First-principles data

r²SCAN+U predicts that Cu1 O1 Tl1 (space group I4/mmm) has a density of 8.34 g/cm³ and an energy above competing phases of 35 meV/atom.
r²SCAN+rVV10 predicts that As1 Bi1 Te3 (space group R3m) has a density of 7.02 g/cm³, an energy above competing phases of 32 meV/atom and a cohesive energy of 2.73 eV/atom.
DFT-r2SCAN predicts that Bi4 Ga4 In6 O21 Sc2 (space group Cm) has a density of 7.14 g/cm³, an energy above competing phases of 93 meV/atom, a cohesive energy of 4.70 eV/atom and a states at Fermi level of 0.05 per eV per atom.
DFT-r2SCAN gives alpha-potassium lutetium tungstate a density of 7.64 g/cm³, an energy above competing phases of -43 meV/atom and a cohesive energy of 6.41 eV/atom.